La2OsCuSi4 (Amm2); DFT-PBEsol; enthalpy of formation -0.65 eV per atom
Ti2GeAs3 (#115); r2SCAN+rVV10; enthalpy of formation -0.67 eV per atom
Pt2Co5Ni3 (#156); BEEF-vdW (remark: doubtful: it includes the strain energy of another functional's geometry); enthalpy of formation 0.05 eV per atom
C4H7BrClNS2 (Cc); DFT-HSE06; enthalpy of formation -0.13 eV per atom
Y2Ir2Co (#71); DFT-PBEsol; enthalpy of formation -0.57 eV per atom
ordered Sn0.5Si0.5O2 (#65); DFT-PBEsol; enthalpy of formation -2.13 eV per atom
ordered Sn0.25Si0.75Se2 (#5); PBEsol+D3(BJ) (remark: doubtful: it includes the strain energy of another functional's geometry); enthalpy of formation -0.31 eV per atom
HAlSeO5 (#15); DFT-r2SCAN; enthalpy of formation -1.61 eV per atom
NbCoNO (#129); DFT (LDA); enthalpy of formation -1.17 eV per atom
Pb5Cd2Se2Te5 (#160); DFT-r2SCAN; enthalpy of formation -0.52 eV per atom
Ni3PdInBi (P-6m2); DFT-PBEsol; enthalpy of formation 0.05 eV per atom
SnHf2SSe5 (Cm); DFT (LDA) (remark: doubtful: it includes the strain energy of another functional's geometry); enthalpy of formation -1.01 eV per atom
B13C2 (R-3m); SCAN+rVV10; enthalpy of formation -0.10 eV per atom
ordered Mg0.5Hg0.5S (#11); rev-vdW-DF2; enthalpy of formation -0.77 eV per atom
ordered SnS0.4Se0.2Te0.4 (#12); DFT-r2SCAN; enthalpy of formation -0.32 eV per atom
Mn6NO (R-3); RPA@r2SCAN (remark: not the ground state; doubtful); enthalpy of formation -0.23 eV per atom
VCr7 (#123); DFT-r2SCAN (remark: doubtful: a missing or small moment may come from starting with too little spin, or none); enthalpy of formation 0.19 eV per atom
Ba4Mg3Cu (#123); DFT-r2SCAN; enthalpy of formation 0.01 eV per atom
Co4In3Sn2Sb (#156); DFT-r2SCAN; enthalpy of formation 0.15 eV per atom
Co2PdSiO4 (#42); mBEEF; enthalpy of formation -1.49 eV per atom
ordered Mg0.25Cd0.25Hg0.5Se (#156); DFT (LDA); enthalpy of formation -0.53 eV per atom
Si2ZrGeO8 (#121); revTPSS (remark: doubtful: it includes the strain energy of another functional's geometry); enthalpy of formation -2.30 eV per atom
TiMnPdCd (#47); MS0 (remark: doubtful: it includes the strain energy of another functional's geometry); enthalpy of formation -0.23 eV per atom
ordered Sn0.4Si0.2Ge0.4 (#160); revTPSS; enthalpy of formation 0.11 eV per atom
Zn3NbAu4 (P4/mmm); DFT-HSE06; enthalpy of formation -0.22 eV per atom
CuTaNbSb3 (I212121); DFT (LDA) (remark: doubtful: it includes the strain energy of another functional's geometry); enthalpy of formation -0.09 eV per atom
AgCl4 (C2/m); LAK (remark: doubtful: it includes the strain energy of another functional's geometry); enthalpy of formation -0.38 eV per atom
CeIr3B (Pm-3m); DFT (LDA); enthalpy of formation -0.48 eV per atom
AgCu2Ga5 (#8); rev-vdW-DF2 (remark: doubtful: it includes the strain energy of another functional's geometry); enthalpy of formation 0.01 eV per atom
CoRh6Au (#123); PET-OMat-S (machine-learned potential) (remark: not the ground state); enthalpy of formation 0.11 eV per atom
Y3Sc2AlN6 (#25); DFT-r2SCAN; enthalpy of formation -1.83 eV per atom
Cu2CdSiTe4 (#39); DFT-r2SCAN; enthalpy of formation -0.21 eV per atom